Simulation summary

RuPd<sub>3</sub>Si<sub>2</sub>Ge<sub>2</sub> (Pm); DFT-HSE06 (remark: doubtful: it includes the strain energy of another functional's geometry); E<sub>mix</sub> (ref. RuPd<sub>3</sub>Ge<sub>4</sub> and RuPd<sub>3</sub>Si<sub>4</sub>, both Pm): 23.86 meV/atom